Benchmark for C14 Laves phase CrBe2

Density
- calculated, r2SCAN: 4.09 g/cm³
- calculated, PBE: 4.29 g/cm³
- calculated, PBEsol: 4.47 g/cm³
- experiment: 4.245 g/cm³ (X-ray density)
- experiment: 4.34 g/cm³ (X-ray density)